compound, system, theory, remark, lowest formation energy plus long-range migration barrier (charge +2) [eV]
"oxygen vacancy, low-density amorphous InGaZnO4, 4.75 g/cc", "structure 5, 168 atoms per cell, EF = EC, μ = ½E(O2)", DD-PBE0, a learned potential made the glass; not checked against measurements; corrected for the glass's own relaxation, 5.82